KCo2In9 (P6/mmm, no. 191), external pressure of 2 GPa
functional: optB86b-vdW
density of states within about 0.4 eV of the Fermi level: 0.348 states/eV per atom

SrTl (Pm-3m, no. 221), (001) biaxial strain, ε = +1.2%
functional: MACE-MPA-0 (machine-learned potential)
remark: without LO-TO splitting
highest zone-center phonon frequency: 80 cm⁻¹

Ba2BiPbN6 (C2/m, no. 12), cell parameters taken from Ba2BiPbO6
functional: revPBE
density of states within about 0.2 eV of the Fermi level: 1.235 states/eV per atom

Pb2MoO5 (C2/m), +2% uniaxial strain along [010], other dimensions held
functional: HSE06@PBE
calculated smallest direct gap: 4.316 eV

AgPbSn (Fmmm)
functional: DFT (PBE)
remark: doubtful: it includes the strain energy of another functional's geometry
formation energy: 0.02 eV per atom

La2Au2GeIn (P3m1, no. 156), +2% [1-100] uniaxial strain
functional: DFT (PBE)
density of states within about 0.2 eV of the Fermi level: 0.668 states/eV per atom
energy relative to the unstrained cell: 1.647 meV/atom
uniaxial stress, positive in tension: 0.934 GPa

Sc2GeSiO7 (Cm)
functional: DFT (PBE)
density: 3.727 g/cm³
mean distance to the nearest neighbour: 1.762 Å
lattice constant a: 6.552 Å
lattice constant b: 8.685 Å
lattice constant c: 4.859 Å
β of the conventional cell: 102.8 °

InAlB2Sb4 (Cm)
functional: TPSS
density of states within about 0.2 eV of the Fermi level: 0.125 states/eV per atom

MnPd2Ni (Pmm2)
functional: DFT (PBEsol)
density of states within about 0.2 eV of the Fermi level: 1.183 states/eV per atom
mean Fermi velocity: 2.250 10⁵ m/s
largest spin moment on one atom: 3.505 μB

Ba2SrTi3O9 (Cmmm), -1.6% uniaxial strain along [100]
functional: r2SCAN meta-GGA
lattice constant a: 5.528 Å
lattice constant b: 16.89 Å
lattice constant c: 3.987 Å
density: 5.799 g/cm³
mean distance to the nearest neighbour: 2.132 Å
shortest distance from O to its first shell of neighbours: 1.960 Å

LaSc2S4Br (P4/mmm, no. 123), shear strain of +1.5% between the [001] and [100] directions
functional: DFT (PBE)
mean electron effective mass: 0.73 electron masses

Pb4SOSeTe (Pm)
functional: rVV10
mean distance from the Pb site to its first shell of neighbours: 2.810 Å

Bi2MnFeO6 (P4/mmm, no. 123), external pressure of 16 GPa
functional: DFT (PBE)
density of states within about 0.2 eV of the Fermi level: 0.353 states/eV per atom
spin polarisation near the Fermi level: -42.51 %
largest spin moment on one atom: 2.935 μB

In2AlAs3 (Cm, no. 8), Cm configuration
functional: MACE-MPA-0 (machine-learned potential)
volume: 27.4 Å³ per atom

SrCaF4 (R-3m, no. 166), (0001) biaxial strain, ε = +1.5%
functional: DFT (PBEsol)
remark: without LO-TO splitting
highest zone-center phonon frequency: 324 cm⁻¹

ZnLaScO4 (I4mm, no. 107)
functional: SevenNet-l3i5 (machine-learned potential)
volume: 12.9 Å³ per atom